{"compound": "Si (Fd-3m) doped with 0.463 at.% substitutional Bi (2.3×10²⁰ cm⁻³)", "system": "periodic array of neutral dopants, at the undoped r2SCAN lattice, no spin-orbit coupling", "method": "LAK on r2SCAN geometries", "remark": "the same calculation in HSE06 missed its lab check", "Fermi level above the valence band edge [eV]": 1.230, "optical effective mass of the electrons [m_e]": 0.342, "unscreened plasma energy [eV]": 0.963}
{"compound": "In2O3 (Ia-3) with Mo on 6.25% of the In sites (1.9×10²¹ cm⁻³)", "system": "periodic array of neutral dopants, site beside 6 O, at the undoped r2SCAN lattice, site symmetry -3, no spin-orbit coupling", "method": "LAK on r2SCAN geometries", "remark": "the same calculation in HSE06 missed its lab check; another form is close in energy, and other methods may prefer it; dopant states pin the Fermi level, so the carrier count is an estimate", "Fermi level above the valence band edge [eV]": 2.446, "rise of the absorption edge [eV]": 0.514}
{"compound": "W-doped InGaZnO4 (R3m, 25% of In sites substituted, 3.1×10²¹ cm⁻³)", "system": "crystal with Ga and Zn in separate layers, periodic array of neutral dopants, at the undoped r2SCAN lattice, no spin-orbit coupling", "method": "LAK on r2SCAN geometries", "remark": "the same calculation in HSE06 missed its lab check; dopant states pin the Fermi level, so the carrier count is an estimate", "Fermi level above the valence band edge [eV]": 2.792, "rise of the absorption edge [eV]": 0.811}
{"compound": "Sb-substituted 4H-SiC (P63mc, 2.78% of Si atoms replaced, dopant density 1.3×10²¹ cm⁻³)", "system": "periodic array of neutral dopants, site beside 4 C (quasi-cubic), at the undoped r2SCAN lattice, site symmetry 3m, no spin-orbit coupling", "method": "LAK on r2SCAN geometries", "remark": "the same calculation in HSE06 missed its lab check; another form is close in energy, and other methods may prefer it", "Fermi level above the valence band edge [eV]": 3.300, "optical effective mass of the electrons [m_e]": 0.457, "unscreened plasma energy [eV]": 2.01}
{"compound": "P-4m2 phase of Si3Ge in which bismuth substitutes for 12.5% of the germanium atoms (1.5×10²¹ dopants per cm³)", "system": "ordered alloy, periodic array of neutral dopants, at the undoped r2SCAN lattice, no spin-orbit coupling", "method": "TASK on r2SCAN geometries", "remark": "the same calculation in HSE06 missed its lab check; the Fermi level is uncertain; the sampled k-points may miss some valleys", "Fermi level above the valence band edge [eV]": 1.174}
{"compound": "Zr-doped InGaZnO4 (R3m, 11.1% of Zn sites substituted, 1.4×10²¹ cm⁻³)", "system": "crystal with Ga and Zn in separate layers, periodic array of neutral dopants, at the undoped r2SCAN lattice, no spin-orbit coupling", "method": "LAK on r2SCAN geometries", "remark": "the same calculation in HSE06 missed its lab check", "Fermi level above the valence band edge [eV]": 3.950, "rise of the absorption edge [eV]": 1.975, "optical effective mass of the electrons [m_e]": 0.631, "unscreened plasma energy [eV]": 2.44}
{"compound": "InAs (F-43m) at a substitutional Te doping level of 5.6×10²⁰ cm⁻³ (As-site dopant fraction x = 3.12%)", "system": "periodic array of neutral dopants, at the undoped r2SCAN+rVV10 lattice, no spin-orbit coupling", "method": "HSE06 on r2SCAN geometries", "remark": "this method missed its lab check; the sampled k-points may miss some valleys", "Fermi level above the valence band edge [eV]": 1.747, "rise of the absorption edge [eV]": 1.474, "optical effective mass of the electrons [m_e]": 0.230, "unscreened plasma energy [eV]": 1.82}
{"compound": "β-Ga2O3 (C2/m) with 2.78% H occupancy of the O sublattice (N_H = 1.6×10²¹ cm⁻³)", "system": "periodic array of neutral dopants, site beside 3 Ga (1 of them tetrahedral), at the undoped r2SCAN lattice, site symmetry m, no spin-orbit coupling", "method": "TASK on r2SCAN geometries", "remark": "the same calculation in HSE06 missed its lab check; another form is close in energy, and other methods may prefer it; the Fermi level is uncertain", "Fermi level above the valence band edge [eV]": 5.198, "rise of the absorption edge [eV]": 1.155}
{"compound": "Te-doped GaN (P63mc, 2.08% of N sites substituted, 9.2×10²⁰ cm⁻³)", "system": "periodic array of neutral dopants, at the undoped r2SCAN lattice, no spin-orbit coupling", "method": "DFT-r2SCAN", "remark": "the same calculation in HSE06 missed its lab check", "Fermi level above the valence band edge [eV]": 3.346, "rise of the absorption edge [eV]": 1.177, "optical effective mass of the electrons [m_e]": 0.431, "unscreened plasma energy [eV]": 1.71}
{"compound": "InGaZnO4 (R3m) with Ge on 11.1% of the Ga sites (1.4×10²¹ cm⁻³)", "system": "crystal with Ga and Zn in separate layers, periodic array of neutral dopants, at the undoped r2SCAN lattice, no spin-orbit coupling", "method": "HSE06 on r2SCAN geometries", "remark": "this method missed its lab check", "Fermi level above the valence band edge [eV]": 4.156, "rise of the absorption edge [eV]": 1.174, "optical effective mass of the electrons [m_e]": 0.441, "unscreened plasma energy [eV]": 2.07}
{"compound": "zinc-blende SiC (3C, F-43m) with 6.25% Bi substitution on the Si sublattice (3.0×10²¹ dopants/cm³)", "system": "periodic array of neutral dopants, at the undoped r2SCAN lattice, no spin-orbit coupling", "method": "DFT-r2SCAN", "remark": "the same calculation in HSE06 missed its lab check", "Fermi level above the valence band edge [eV]": 2.670, "optical effective mass of the electrons [m_e]": 0.426, "unscreened plasma energy [eV]": 3.13}
{"compound": "P63mc phase of ZnO incorporating 1.2×10²¹ Si atoms per cm³ in place of 2.78% of its Zn atoms", "system": "periodic array of neutral dopants, at the undoped r2SCAN lattice, no spin-orbit coupling", "method": "TASK on r2SCAN geometries", "remark": "the same calculation in HSE06 missed its lab check", "Fermi level above the valence band edge [eV]": 3.496, "rise of the absorption edge [eV]": 1.648, "optical effective mass of the electrons [m_e]": 0.549, "unscreened plasma energy [eV]": 2.43}
{"compound": "β-Ga2O3 (C2/m) with 2.78% Br occupancy of the O sublattice (N_Br = 1.6×10²¹ cm⁻³)", "system": "periodic array of neutral dopants, site beside 3 Ga (1 of them tetrahedral), at the undoped r2SCAN lattice, no spin-orbit coupling", "method": "HSE06 on r2SCAN geometries", "remark": "this method missed its lab check; forms that distort the whole host were lower", "Fermi level above the valence band edge [eV]": 5.257, "rise of the absorption edge [eV]": 1.131, "optical effective mass of the electrons [m_e]": 0.452, "unscreened plasma energy [eV]": 2.20}
{"compound": "4H-SiC (P63mc) with P on 0.781% of the Si sites (3.8×10²⁰ cm⁻³)", "system": "periodic array of neutral dopants, site beside 4 C (quasi-cubic), at the undoped r2SCAN lattice, site symmetry 3m, no spin-orbit coupling", "method": "DFT-r2SCAN", "remark": "the same calculation in HSE06 missed its lab check; another form is close in energy, and other methods may prefer it", "Fermi level above the valence band edge [eV]": 2.796, "optical effective mass of the electrons [m_e]": 0.412, "unscreened plasma energy [eV]": 1.12}
{"compound": "H-doped ZnO (P63mc, 2.08% of O sites substituted, 8.8×10²⁰ cm⁻³)", "system": "periodic array of neutral dopants, at the undoped r2SCAN lattice, site symmetry 3m, no spin-orbit coupling", "method": "DFT-r2SCAN", "remark": "the same calculation in HSE06 missed its lab check; another form is close in energy, and other methods may prefer it", "Fermi level above the valence band edge [eV]": 2.304, "rise of the absorption edge [eV]": 1.188, "optical effective mass of the electrons [m_e]": 0.479, "unscreened plasma energy [eV]": 1.59}
{"compound": "Si-doped InGaZnO4 (R3m, 6.25% of Zn sites, 7.7×10²⁰ cm⁻³)", "system": "crystal with Ga and Zn in separate layers, periodic array of neutral dopants, at the undoped r2SCAN lattice, site symmetry m, no spin-orbit coupling", "method": "DFT-r2SCAN", "remark": "the same calculation in HSE06 missed its lab check", "Fermi level above the valence band edge [eV]": 3.143, "rise of the absorption edge [eV]": 1.421, "optical effective mass of the electrons [m_e]": 0.500, "unscreened plasma energy [eV]": 2.06}